{"formula": "α-cristobalite SiO2(101) at a hydroxyl coverage of 4.9 nm⁻² (one OH per silanol Si)", "case": "reaction Sn-O-H* + LaCp3 → Sn-O-La(C5H5)2* + CpH (next cycle's ligand exchange; following O-H* + SnCl4 → O-SnCl3* + HCl and then O-SnCl3* + H2O → O-SnCl2(OH)* + HCl and then O-SnCl2(OH)* + H2O → O-SnCl(OH)2* + HCl and then O-SnCl(OH)2* + H2O → O-Sn(OH)3* + HCl; the grafted Sn is bonded to one O and one OH of the surface), A_cell = 1.63 nm²", "xc": "HSE06-D3(BJ)//r2SCAN+rVV10", "remark": "not checked against measurements; the starting surface has a lower form", "reactant adsorption energy (negative if bound) [eV]": -1.58, "reaction energy from separated reactants to separated products [eV]": -0.25, "reaction energy at the best site found, after byproduct desorption and relative to the separated reactants [eV]": -0.92, "reaction energy from isolated reactants to adsorbed products (before desorption) [eV]": -1.24, "energy of desorption of the volatile reaction product [eV]": 0.98}